Simulation summary

Compound & Space group & System & Theory & Quadrupole coupling eQVzz/h of ¹¹⁵In [MHz] & Net spin on the atom (in its Voronoi cell) [electrons] \\
\hline
bixbyite In2O3 & Ia-3 & vanadium (V, which isn't a vacancy) on In's site, charge 0, spin 1, on the In site with 6 O at a mean 2.19 Å, about C2 symmetry, nucleus: In with 6 O at 2.12 to 2.25 Å, 3.82 Å from the atom with the most spin, mean of 2 alike & DD-PBE0 on HSE06 geometries & -109 & 0.000 \\